Q: What does r2SCAN give for Al-site Ag at the [1-10] symmetric tilt Σ3 (111) grain boundary in CsCl-type NiAl (most stable site, one solute atom per 0.57 nm²)?
A: The d_min(Ag-Ni) at the Ag solute is 2.68 angstrom, the d_min(Ag-Al) at the Ag solute is 2.88 angstrom, the Bader charge of the silver solute is -0.35 e and the Ag solute Voronoi volume is 14.5 Å3.